[r²SCAN] a-InGaZnO4, O atom (bonded to 1 In, 1 Ga and 1 Zn; to 2 In and 1 Ga without the defect; 3.28 Å from the defect) at an O vacancy holding one H (charge -1; as H on metal; the missing O was bonded to 1 In and 3 Zn; nearest metals Zn at 1.7 Å, Zn at 1.9 Å, Zn at 2.6 Å, In at 3.1 Å and Ga at 3.3 Å) (remark: not checked against measurements; a learned potential made the glass; metals trap two of the electrons, and in HSE06 such forms are almost never as stable as charge +1; without the cell's charged background, about 0.2 eV higher per unit of positive charge; with the core hole its sign may differ): ΔE_B(O 1s, initial state) with respect to the pristine-film O average = -0.52 eV, defect-induced initial-state shift in the O 1s binding energy of the same atom = -0.55 eV